| formula | symmetry | system | theory | remark | result |
|---|---|---|---|---|---|
| gas-phase electron-impact dissociative ionization e + ZnCl(NiPr2) → Zn(NiPr2)⁺ + Cl + 2e | - | - | ωB97M-V//ωB97X-D3(BJ) | not checked against measurements; a ground state's spin is unsure | minimum energy thermochemically required for the reaction at 0 K 11.67 eV |
| ordered Ga0.125Al0.875N | Cm, monoclinic | gallium-site tantalum (Ta_Ga), an ordered alloy, with the pure elements as reservoirs | rev-vdW-DF2 with HSE06 band edges | not checked against measurements | E_form (EF at midgap) 0.69 eV; lowest-formation-energy charge state at midgap 2 e |
| Mo | Im-3m | Sc on Mo's site | RPBE + defect scattering theory | - | residual resistivity per atomic percent in the dilute limit 1.71 μΩ cm per at.% |
| bare RuAl(110) | - | C atom (in C10H9Ru; bonded to 2 C and Ru, and to Ru of the surface) of reacted RuCp2 (split into C10H9Ru (on Al and Ru) and H (on Ru)), coverage 1.00 per nm² | r2SCAN ΔSCF on r2SCAN+rVV10 geometries | not checked against measurements; other products may be lower | C 1s CLS (reference: C bonded to H, 2 C and Ru in RuCp2 gas, adsorbate-free surface WF added) -0.90 eV; initial-state part of the C 1s shift (relative to C bonded to H, 2 C and Ru in gaseous RuCp2, after adding the adsorbate-free surface's work function) 1.81 eV; final-state (screening) part of the C 1s shift (relative to C bonded to H, 2 C and Ru in gaseous RuCp2, after adding the adsorbate-free surface's work function) -2.71 eV |
| interstitial H2O (molecular or as 2 OH) in low-density amorphous InGaZnO4 (ρ = 4.75 g/cm³) | - | at a site beside a void where it rests at charge 0 as two hydroxyls, with O bonded to Ga at 1.89 Å, Ga at 2.19 Å, and O bonded to Zn at 1.88 Å, In at 2.20 Å, Fermi level at the conduction band minimum, against water vapour | DD-PBE0 | a learned potential made the glass; not checked against measurements, and a related check on crystals missed; without dispersion; one site in one model; includes a lasting rearrangement of the glass | formation energy of the defect in the 0 charge state -1.35 eV |
| system of two uncharged Ag atoms in free space | - | lowest electronic state found, classical scattering by the repulsive part of the potential, by centre-of-mass energy | scalar-relativistic CCSD(T) | not checked against measurements | σMT(E = 100 eV) 5.27 Å² |
| Mo(C6H6)2 adsorbed on an amorphous Si3N4 surface carrying 4.3 NH2 and 4.3 NH groups per nm² | - | coverage 0.86 per nm², intact | RPBE-D3//r2SCAN+rVV10 | not checked against measurements; one small patch, and a learned potential made the glass; the surface is metastable, as it has a lower form | E_ads (negative for stable adsorption) -0.86 eV |
| Ga-site-doped InGaZnO4 (R3m, Ti/(Ti + Ga) = 6.25 at.%, N_Ti = 7.7×10²⁰ cm⁻³) | - | crystal with Ga and Zn in separate layers, periodic array of neutral dopants, at the undoped r2SCAN lattice, no spin-orbit coupling | LAK on r2SCAN geometries | not checked against measurements | dopant scattering strength for electrons 1.09 eV from the band edge at scattering vector 0.60 Å⁻¹, as rms matrix element times cell volume 67 eV Å³ |
| hydroxylated (0001) surface of α-quartz SiO2 with 9.7 geminal Si-OH groups per nm² | - | etch step (*O)2SiF(OH) + HF(g) → (*O)2SiF2 + H2O(g) (HF replacing OH), 1.44 nm² cell | transition-state theory on HSE06-D3(BJ)//r2SCAN+rVV10 | r2SCAN+rVV10 missed its lab check on barriers | base-10 logarithm of the reaction rate in s⁻¹ per unoccupied site, starting from the gaseous reactant at 1 Torr and 25 °C -7.8; base-10 logarithm of the reaction rate in s⁻¹ per unoccupied site, starting from the gaseous reactant at 1 Torr and 250 °C -3.6; base-10 logarithm of the reaction rate in s⁻¹ per unoccupied site, starting from the gaseous reactant at 1 Torr and 600 °C -1.3; log10(k/s⁻¹) for barrier crossing from the adsorbed state at 25 °C -5.9; log10(k/s⁻¹) for barrier crossing from the adsorbed state at 250 °C 1.8; log10(k/s⁻¹) for barrier crossing from the adsorbed state at 600 °C 5.9 |
| gas-phase electron-impact dissociative ionization e + SiH(OH)3 → Si(OH)3⁺ + H + 2e | - | - | PBE0-D3(BJ)//ωB97X-D3(BJ) | not checked against measurements | minimum energy thermochemically required for the reaction at 0 K 10.71 eV |
| [Ce(OH)2(H2O)5]⁺ in aqueous solution | - | distorted capped trigonal prismatic, doublet | ωB97M-V/SMD//B3LYP-D4 with no outer waters | - | E(HOMO) -8.102 eV; lowest virtual orbital energy εL (possibly a diffuse state) 0.303 eV; Gibbs energy of solvation in a continuum solvent -512.0 kJ/mol; magnitude of the dipole moment with the center of mass as origin 21.41 D |
| TiAlN2 | I41/amd | interstitial W, an ordered alloy | RPBE on r2SCAN geometries | not checked against measurements; it pushes an atom of Al off its site | W defect formation energy (reference: elemental bulk W) 9.83 eV |
| gas-phase reaction SnH2(OH2) → SnH2 + H2O | - | - | a collision-limit estimate on CCSD(T)//PBE0-D3(BJ) | not checked against measurements | log10(k∞,max/s⁻¹) at 200 °C 11.1; log10(k∞,max/s⁻¹) at 300 °C 11.9; log10(k∞,max/s⁻¹) at 400 °C 12.5 |
| gas-phase dissociative ionization e⁻ + InMe2(OMe) → InMe(OMe) + CH3⁺ + 2 e⁻ | - | - | B2GP-PLYP-D3(BJ)//ωB97X-D3(BJ) | not checked against measurements | minimum energy thermochemically required for the reaction at 0 K 12.32 eV |
| interstitially incorporated Ir in amorphous Ni55W45 | - | relaxed from the largest voids, mean over sites | RPBE on r2SCAN geometries | not checked against measurements; a learned potential made the glass | solution energy with respect to elemental bulk Ir -0.32 eV; solution energy at the transition state of the lowest-barrier hop (bulk Ir reference) 1.67 eV |
| amorphous In-Zn-O with In:Zn = 1:1 | - | O atom (bonded to 4 In; 3.34 Å from the defect) at an O vacancy holding two H (charge +2; as one H on metal and a hydroxyl; the missing O was bonded to 4 In; nearest metals In at 2.0 Å, In at 2.1 Å, In at 2.4 Å, In at 2.6 Å and In at 3.5 Å) | LAK on r2SCAN geometries | such values missed their lab check; a learned potential made the glass | C_Q(¹⁷O) -2.93 MHz |
| argutite (GeO2) | - | nitrogen-hydrogen pair (N_O–H_i), charge 0, atom: O with 3 Ge at 1.89 to 1.94 Å, 2.0 Å from the defect | r2SCAN ΔSCF | such values missed their lab check | ΔBE(O 1s) vs. defect-free bulk 0.05 eV; initial-state O 1s binding-energy shift with respect to the pristine crystal 0.14 eV; ΔEB(O 1s) due to final-state effects (vs. the pristine host) -0.09 eV |
| process AuCl(g) + e⁻ → Au⁺(g) + Cl(g) + 2e⁻ | - | - | r2SCAN-D4//ωB97X-D3(BJ) | not checked against measurements | minimum energy thermochemically required for the reaction at 0 K 12.65 eV |
| reaction Sc(N(CH3)2)3(g) + 3/2 [AlCl3]2(g) + 3 H2(g) → Al3Sc(s) + 3 HCN(g) + 3 CH4(g) + 9 HCl(g) | - | - | r2SCAN+rVV10//rev-vdW-DF2 | this method missed its lab check, putting depositions too far uphill | electronic energy of reaction 14.79 eV; Gibbs free energy of reaction at 200 °C and 1 bar partial pressure of each gas 7.63 eV; Gibbs free energy of reaction at 300 °C and 1 bar partial pressure of each gas 6.30 eV; Gibbs free energy of reaction at 400 °C and 1 bar partial pressure of each gas 4.97 eV |
| SiCl4 adsorbed on hydroxylated β-Ga2O3(010) with 5.8 terminal OH and 5.8 bridging OH per nm² | - | coverage 0.73 per nm², reacted: split into SiCl3 (on O) and Cl (on Ga), 1 Si-Cl bond opened | HSE06-D3//r2SCAN+rVV10 | not checked against measurements; other products may be lower | reactive adsorption energy from the gas (negative if exothermic) -2.06 eV |
| HfO2 | Pca21 | vacancy of O next to a vacancy of O, charge -1, spin 1/2, on the O site with 4 Hf at a mean 2.18 Å and the O site with 4 Hf at a mean 2.18 Å, about C1 symmetry, nucleus: Hf with 5 O at 2.04 to 2.26 Å, 3.26 Å from the atom with the most spin | HSE06 | hardly checked against measurements for such a metal; this charge is never the stable one; the electron may be partly the host's own; the orbital term is left out, and may be large; the isotropic part lacks core polarization | ¹⁷⁷Hf HFC principal value Aii (lowest in magnitude) 74.6 MHz; principal component of A(¹⁷⁷Hf) with the second-largest magnitude 76.6 MHz; hafnium-177 hyperfine interaction tensor eigenvalue farthest from zero 94.0 MHz |
| gas-phase reaction Al(Me-amd)(C2H5)2 → Al(Me-amd)(C2H5) + C2H5 | - | Me-amd: N,N'-dimethylacetamidinate | PBE0-D3(BJ) | not checked against measurements | reaction enthalpy at 298 K 316.5 kJ/mol; reaction entropy change, ΔSr, at 298 K and 1 bar 195 J/(mol K) |
| 2H-WSe2 | P6_3/mmc, hexagonal | nitrogen-tantalum pair (N_Se–Ta_W), 2H polytype, at the measured lattice, charge -1, Cs symmetry, local vibrational mode: the 3rd highest of 4 | PBEsol | - | mode frequency (harmonic) 553 cm^-1 |
| h-BN | P6_3/mmc, hexagonal | hydrogen interstitial defect (H_i), at the measured lattice, charge 0, spin 1/2, about C3v symmetry, nucleus: H with 1 B at 1.37 Å, part of the defect and with the most spin | r2SCAN on HSE06 geometries | this charge is never the stable one | ¹H isotropic hyperfine coupling constant 967 MHz; T(¹H) (A∥ = A_iso + 2T) 6.94 MHz; net unpaired spin inside the atomic Voronoi polyhedron 0.422 electrons |